DFT (PBEsol) gives KBiSSe in Cm an energy of formation of -0.81 eV/atom.